crystal  space group  case  method  strain energy [meV/atom]  applied uniaxial stress (σ > 0 for tension) [GPa]
trigonal AlGaAsSb  P3m1  +1.2% [1-100] uniaxial strain  PBE+D3  0.923  0.977